Q: What does r2SCAN give for Sr4PtAg3 in Pmm2?
A: The unscreened plasma energy of free electrons is 3.77 eV, the least unscreened plasma energy over polarisations is 2.94 eV, the lowest plasmon is 6.18 eV, the plasmonic quality −ε1/ε2 at 633 nm is 0.41, the sunlight absorbed by an opaque piece is 43 % and the daylight through a 10 nm film is 41 %.

Q: What does r2SCAN give for Sc$_6$MgNi$_5$ in Cmmm?
A: The unscreened plasma energy of free electrons is 4.54 eV, the least unscreened plasma energy over polarisations is 4.37 eV, the lowest plasmon is 13.39 eV, the sunlight absorbed by an opaque piece is 43 %, the daylight through a 10 nm film is 43 % and the width of hyperbolic range is 0.00 eV.